| Compound | Space group | System | Method | Remark | Result |
|---|---|---|---|---|---|
| Co$_2$PdNi(100) surface | I$\bar{4}$m2 | 7.3 Å thick | DFT-HSE06 | doubtful: the cells may be in different spin or electronic states, so their differences needn't come from the stated change | magnetic moment 1.3 μB/atom |
| SrBi$_2$O$_4$ | C2/m | Ru on the Bi site (site 2 of 2), 1 out of 8 | rVV10 | - | computed electronic gap between occupied and empty levels 0.566 eV |
| Sc$_4$Au$_3$Ge(10$\bar{1}$0) surface | R$\bar{3}$m | 6.8 Å thick | DFT-PBEsol | - | computed band gap 0.0 eV |
| BaScB$_2$O$_6$ | R$\bar{3}$ | Si on the B site, 1 out of 8 | r2SCAN+D3(BJ)-ATM | - | energy of substitution -1.6 eV |
| Ti$_5$Al$_2$N$_3$ | R$\bar{3}$m | neutral Al antisite on the N site (site 1 of 2), 40-atom supercell | DFT-r2SCAN | - | average nearest-neighbor outward relaxation at the defect site 0.217 Å; maximum displacement of a host atom from its unrelaxed position 0.217 Å |
| TaIrSi | Pnma | (001) surface, 3.6 Å film | DFT-HSE06 | - | DOS near E$_F$ (about ±0.2 eV) 0.740 states/eV per atom |
| Zn$_2$TiO$_4$ | P4$_3$22 | Sn on the Zn site (6-fold site), 1 out of 8 | vdW-DF2 | - | cell spin magnetic moment 0.001 μ_B; largest local spin magnetic moment μ$_{spin}$ 0.003 μ_B |
| MnRh$_2$Al$_3$(101) surface | P4/mmm | 11.2 Å thick | DFT-HSE06 | - | DOS near E$_F$ (about ±0.2 eV) 0.256 states/eV per atom; degree of spin polarisation around E$_F$ 11.39 %; largest local spin magnetic moment μ$_{spin}$ 3.780 μ_B |